GGA-PBEsol gives Al1 Cu1 Pt1 Zr1 in F-43m a DOS within ~0.4 eV of E$_F$ of 0.390 states/eV per atom.